First-principles data

initially bare anatase TiO2(101), after replacing 1.7 O per nm² by S, 1.16 nm² cell; r²SCAN+rVV10 (remark: from a provisional projection); mean S-Ti ICOHP (added S bonded to 2 Ti): -4.29 eV; mean S-Ti bond order ICOBI (added S bonded to 2 Ti): 1.03